compound & space group & system & method & result \\
\hline
(001) scheelite NbYO$_{4}$ surface & - & top layer 2 O, then YNb & DFT-r2SCAN & E$_{SS}$ − E$_{V}$ (filled surface states) 0.17 eV; average surface stress (f$_{xx}$ + f$_{yy}$)/2 (positive in tension) 1.6 N/m \\
(100) ZnBa$_{2}$Se$_{3}$ surface & Pnma, orthorhombic & top layer Ba, then Se, a half-occupied layer of Ba, Se, Zn and Se & r2SCAN+rVV10 & E$_{SS}$ − E$_{V}$ (filled surface states) 0.34 eV; unoccupied surface-state position below the conduction band edge 0.43 eV; average surface stress (f$_{xx}$ + f$_{yy}$)/2 (positive in tension) -0.1 N/m \\